loss of one H atom from adsorbed RhH(PF3)4 to the Rh(111) surface, leaving Rh(PF3)4* and H*, at a NH precoverage of 5.7 per nm², 1.57 nm² surface supercell
functional: harmonic transition-state theory on rev-vdW-DF2
remark: this method missed its lab check on clean surfaces' barriers; an adsorbed state may be short-lived; may be too fast, as any rise to the separated fragments isn't counted
log10 of the forward rate constant in s⁻¹ (200 °C): 12.3
log10 of the forward rate constant in s⁻¹ (300 °C): 12.5
log10 of the forward rate constant in s⁻¹ (400 °C): 12.6

the reaction MoO2I2* → MoO2I* + I* on Mo(321) precovered with 16.2 B per nm², 1.11 nm² cell
functional: harmonic transition-state theory on RPBE//rev-vdW-DF2
remark: it may split as it lands; the search may have missed a lower arrangement of the layer; no saddle was found on the path; may be too fast, as any rise to the separated fragments isn't counted
log10 of the forward rate constant in s⁻¹ (200 °C): 13.0
log10 of the forward rate constant in s⁻¹ (300 °C): 13.1
log10 of the forward rate constant in s⁻¹ (400 °C): 13.1